compound & space group & case & theory & enthalpy relative to the Fm-3m structure [meV/atom] \\
\hline
Pb₂ZrSnO₆ & R3m, No. 160 & external pressure of 7.5 GPa & CHGNet 0.3.0 (machine-learned potential) & -14.27 \\